Computed values

At the PBEsol level, CHfSbTa [P-6m2] shows a formation energy from the elements of -0.62 eV per atom.
According to DD-RSH-CAM, Cd2O5Zn3 [Cm] (-1.2% [100] uniaxial strain) has a theoretical band gap of 2.43 eV. In experiments on Cd0.4Zn0.6O (alloy, wurtzite, P63mc), the optical gap is 2.95 eV (direct, electrodeposited polycrystalline film, optical transmission).
According to PBEsol, NiV4Zn [P4/mmm] (remark: doubtful: the cell is unstable against strain in DFT) has an elastic stiffness constant C11 of 285.8 GPa, an elastic stiffness constant C12 of 149.2 GPa, an elastic stiffness constant C13 of 127.2 GPa, an elastic stiffness constant C33 of 322.2 GPa and an elastic stiffness constant C44 of 87.09 GPa.
At the r²SCAN-L level, B20 PtAl [P213] shows a V/N of 14.7 Å^3/atom.
At the r²SCAN level, GaIr3 [I4/mcm] shows a V/N of 14.3 Å^3/atom.
According to PET-OMat-S (machine-learned potential), CsRbZn2Sb2 [P-3m1] has a bulk elastic modulus of 23 GPa.
At the r²SCAN level, In2La2O2SSe3 [Pmc2_1] (remark: without LO-TO splitting) shows a maximum zone-center phonon frequency (no LO-TO splitting) of 553 1/cm.
According to HSE06, rock-salt GeSe [Fm-3m] has a theoretical band gap of 0.20 eV. In the lab, GeSe (orthorhombic, Pnma) shows a band gap of 1.1 eV (indirect).
At the r²SCAN level, iron diboride [Pnma] shows a lowest zone-center optical phonon frequency (negative if imaginary) of 246.9 1/cm, an isotropic average of the lattice thermal conductivity tensor at 300 K of 52.32 W/m·K and an isotopically pure lattice thermal conductivity κ_pure at 300 K, averaged over x, y and z of 54.87 W/m·K.
At the r²SCAN level, AgAuY2 [Fm-3m] shows a formation energy from the elements of -0.65 eV per atom.
At the r²SCAN level, O6OsRb2Sr [Fm-3m] shows a V/N of 16.2 Å^3/atom.
According to rMS-RPBEl, Pb2Ge3C [Cm] (at 4 GPa) has a density of states within about 0.2 eV of the Fermi energy of 0.120 states/eV per atom.
According to PBEsol, Co2FeMnN [P4/mmm] has a formation energy from the elements of -0.09 eV per atom.
At the r²SCAN level, CsKTe [F-43m] (remark: doubtful) shows a directional harmonic mean hole mass ⟨1/m_h*⟩⁻¹ of 2.275 m_0.
According to r²SCAN, Ba2GeSn [Amm2] (+0.75% (001) biaxial strain) has a density of states within about 0.2 eV of the Fermi energy of 0.296 states/eV per atom, a mean magnitude of the group velocity on the Fermi surface of 3.119 10⁵ m/s, a strain energy of 0.749 meV/atom and a mean in-plane normal stress in the tension-positive convention of 0.488 GPa.
According to HSE06, Cd3ZnSe4 [R3m] (at 4 GPa) has an a-axis length of 4.161 Å, a length of lattice vector c of 41.19 Å, a D_calc of 5.795 g/cc, an average nearest-neighbor distance ⟨d_NN⟩ of 2.532 Å, a d_min(Se–first shell) of 2.419 Å and a maximum first-shell Se–neighbour separation r_max of 2.599 Å.
At the PBEsol level, AlBiCdS [R3m] shows a bulk elastic modulus of 48 GPa.
According to r²SCAN, SiGe [P3m1] has a V/N of 21.3 Å^3/atom.
According to HSE06, aluminum monoxycarbide [P-4m2] (-2% (001) biaxial strain) has a theoretical min. direct gap of 2.096 eV.
According to r²SCAN, Fe2LaMn2P4Y [C222] (remark: without LO-TO splitting) has a maximum zone-center phonon frequency (no LO-TO splitting) of 436 1/cm.
At the PET-OMat-S (machine-learned potential) level, AuTiZr2 [P4/mmm] (+1.6% (100) biaxial strain) shows a lowest zone-center optical phonon frequency (negative if imaginary) of 81.18 1/cm.
At the LDA level, AgScSe2 [P-3m1] shows a theoretical min. direct gap of 0.809 eV.
At the MACE-MPA-0 (machine-learned potential) level, HfNbRu4Ti2 [P4/mmm] shows a lowest zone-center optical phonon frequency (negative if imaginary) of 105.9 1/cm.
At the HSE06+BSE level, Br6CaLaNa [P3] (-2.25% (11-20) biaxial strain) (remark: doubtful) shows an E_B of the lowest-lying direct exciton of 0.887 eV, a spectral position of the lowest-energy bright exciton of 4.132 eV and a BSE refractive index at 589 nm of 2.157.
According to r²SCAN, NiAs-type IrSn (external pressure of 3 GPa) has an a-axis length of 3.965 Å, a length of lattice vector c of 5.610 Å, a D_calc of 13.52 g/cc, an average nearest-neighbor distance ⟨d_NN⟩ of 2.685 Å, a d_min(Sn–first shell) of 2.685 Å and a maximum first-shell Sn–neighbour separation r_max of 2.685 Å. Measurements on IrSn (NiAs type, P63/mmc) at ambient pressure find a = 3.98, c = 5.56 Å.
According to r²SCAN, SiZn [R-3m] has a density of states within about 0.2 eV of the Fermi energy of 0.355 states/eV per atom, a Drude plasma energy ħω_p averaged over directions of 11.92 eV, an ω_p (basal plane) of 12.11 eV, an unscreened plasma frequency along c of 11.53 eV, a product of resistivity and electron mean free path, averaged over directions of 5.316 10⁻¹⁶ Ω m² and a product of resistivity and electron mean free path in the ab plane of 5.144 10⁻¹⁶ Ω m².
At the r²SCAN level, Ba3CaFeO9Ru [P3m1] shows a D_calc of 6.134 g/cc, an average nearest-neighbor distance ⟨d_NN⟩ of 2.096 Å, an a-axis length of 5.752 Å, a length of lattice vector c of 7.115 Å, a mean Ru–neighbor distance (6 nearest neighbors) of 1.975 Å and a mean Fe–neighbor distance (6 nearest neighbors) of 1.894 Å.
According to LDA, cubic Laves phase Be2Cu has a formation energy from the elements of -0.16 eV per atom.
At the HSE06 level, AgBr4CoCu [I-4] (+3% [110] uniaxial strain) shows a V/N of 29.8 Å^3/atom.
According to rVV10, palladium diselenide [P2_1/c] (-1% (001) biaxial strain) has a strain energy of 0.593 meV/atom and a mean in-plane normal stress in the tension-positive convention of -0.365 GPa.
According to SCAN, SSeSr2 [R3m] has a total-energy difference E − E_P4/mmm of 85.80 meV/atom.
According to MACE-MPA-0 (machine-learned potential), CuGe2Sr [R-3m] has an elastic stiffness constant C44 of 33.82 GPa, a polycrystalline Poisson's ratio ν (Hill average) of 0.315, an aggregate compressional wave velocity V_P of 3.884 km/s, a polycrystalline shear wave velocity of 2.018 km/s and a θ_D from elastic constants of 241.7 K.